Calculated properties

Q: What does DD-PBE0 on HSE06 geometries give for the (S(O)–In(Hf)) defect complex in monoclinic HfO2 (#14) (charge 0, spin 1/2, on the O site with 3 Hf at a mean 2.08 Å, about C1 symmetry, nucleus: S with 1 In at 2.36 Å, 2 O at 2.36 to 2.62 Å and 3 Hf at 2.46 to 2.84 Å, part of the defect and with the most spin) (remark: this charge is never the stable one; the isotropic part lacks core polarization)?
A: The isotropic ³³S hyperfine constant is 35.0 MHz and the ³³S axial hyperfine coupling constant b (where A∥ = a + 2b) is 50.1 MHz.

Q: What does r2SCAN on HSE06 geometries give for the (S(Si)–In(Si)) defect complex in diamond cubic Si (charge 0, spin 1/2, about C3v symmetry, nucleus: S with 3 Si at 2.38 to 2.39 Å and 1 In at 2.69 Å, part of the defect, 2.38 Å from the atom with the most spin) (remark: probably depends on the cell's size; the isotropic part lacks core polarization)?
A: The isotropic ³³S hyperfine constant is 231 MHz and the ³³S axial hyperfine coupling constant b (where A∥ = a + 2b) is 2.94 MHz.

Task: estimate the DFT-HSE06 result for the (S(O)–Cu(Zn)) defect complex in wurtzite ZnO (#186) (charge 0, spin 1/2, about Cs symmetry, nucleus: S with 1 Cu at 2.22 Å and 3 Zn at 2.25 to 2.26 Å, part of the defect, 2.22 Å from the atom with the most spin) (remark: the isotropic part lacks core polarization).
Answer: isotropic ³³S hyperfine constant 35.8 MHz and ³³S axial hyperfine coupling constant b (where A∥ = a + 2b) 12.3 MHz

Q: What does DD-PBE0 on HSE06 geometries give for the (S(N)–Li(Ga)) defect complex in hexagonal GaN (charge 0, spin 1/2, about Cs symmetry, nucleus: S with 3 Ga at 2.23 to 2.25 Å and 1 Li at 2.25 Å, part of the defect, 3.19 Å from the atom with the most spin) (remark: the isotropic part lacks core polarization)?
A: The isotropic ³³S hyperfine constant is 10.2 MHz and the ³³S axial hyperfine coupling constant b (where A∥ = a + 2b) is 3.75 MHz.

Q: What does PBEsol on HSE06 geometries give for Ca on Al's site next to S on N's site in wurtzite AlN (P63mc) (charge +1, spin 1/2, about Cs symmetry, nucleus: S with 3 Al at 2.18 to 2.19 Å and 1 Ca at 2.47 Å, part of the defect, 3.52 Å from the atom with the most spin) (remark: the isotropic part lacks core polarization)?
A: The isotropic ³³S hyperfine constant is -0.71 MHz and the ³³S axial hyperfine coupling constant b (where A∥ = a + 2b) is 0.35 MHz.